Simulation summary

According to HSE06, Ca2YMn3O9 (space group Pnma) has a theoretical bandgap Eg for a single spin orientation of 4.26 eV.